CHf$_{2}$Se (R-3m, #166)
functional: r²SCAN
remark: doubtful
unscreened plasma frequency along c: 0.945 eV
⟨ρλ⟩ (orientational average): 35.69 10⁻¹⁶ Ω m²
ρλ along the c-axis: 150.5 10⁻¹⁶ Ω m²

CuGeSr$_{2}$ (R3m, #160)
functional: r²SCAN
remark: doubtful
unscreened plasma frequency along c: 0.653 eV
ρλ along the c-axis: 186.9 10⁻¹⁶ Ω m²

ordered Sr$_{1.5}$Ca$_{0.5}$Mg (P4/mmm, #123)
functional: r²SCAN
remark: doubtful
unscreened plasma frequency along c: 3.279 eV

SrAuSi3 (I4mm)
functional: r²SCAN
remark: doubtful
unscreened plasma frequency along c: 2.412 eV

Mo$_{2}$RhTi$_{2}$ (I4/mmm, #139)
functional: r²SCAN
remark: doubtful
unscreened plasma frequency along c: 2.317 eV
ρλ along the c-axis: 59.17 10⁻¹⁶ Ω m²

MgLaCd2 (R-3m), on the lattice of MgLaAg2
functional: PBEsol
remark: doubtful
unscreened plasma frequency along c: 4.723 eV

W2NbRu2Cu (P4mm), on the lattice of Ta2NbRu2Cu
functional: r²SCAN
remark: doubtful
unscreened plasma frequency along c: 2.345 eV
ρλ along the c-axis: 28.18 10⁻¹⁶ Ω m²

TaV$_{4}$ (R-3m, #166)
functional: PBEsol
remark: doubtful
unscreened plasma frequency along c: 6.092 eV